formula	symmetry	functional	result	expt.
kawazulite (Bi$_2$Te$_2$Se)	-	rev-vdW-DF2	crystallographic density D$_x$ 7.59 g/cc; E$_{compound}$ − E$_{competing}$ phases -10 meV/atom	density = 8.08 g/cm³ (kawazulite, calculated from X-ray cell)
Al$_4$Ni$_3$Mn	R-3m, #166	r²SCAN	shear modulus 69 GPa; elastic modulus (E) 176 GPa	-
GaCoGe$_2$	Cmcm, #63	r²SCAN	largest atom-resolved magnetic moment 1.47 μ_B; μ_0M_s 0.00 T; magnitude of the spin polarisation P at the Fermi energy 0.00 %	-
TlYNbO2	P1	r²SCAN	formation energy per atom -2.26 eV per atom	-